DFT results

NiMnSc2O6 in P21/c
functional: DFT-HSE06
optical dielectric constant: 5.54
refraction index: 2.35
birefringence magnitude: 0.076
R (below E_g): 0.163
electronic polarizability: 14.2 Å³ per formula unit